{"formula": "ruthenium (0001) bearing a complete H adlayer in the fcc positions", "case": "surface Ru atom (bonded to 2 H and 9 Ru, and to Hf of the adsorbate; level with the adsorbate-free surface's top heavy atom; one of 2 alike) beside reacted Hf(OEt)4 (turned into C8H21HfO4 (with H from the slab, on Ru)), coverage 0.63 per nm²", "xc": "r2SCAN ΔSCF on r2SCAN+rVV10 geometries", "remark": "its lab check passed, but had no case like this; other products may be lower", "binding energy of the Ru 3d5/2 photoemission line (zero at the Fermi level, calibrated using one measured line) [eV]": 279.68, "binding energy offset of the ruthenium 3d5/2 photoemission peak from the substrate's own peak [eV]": -0.31, "initial-state contribution to the Ru 3d5/2 core-level shift relative to the substrate peak [eV]": -0.31, "Ru 3d5/2 XPS shift due to final-state effects, measured from the substrate's own peak [eV]": 0.00}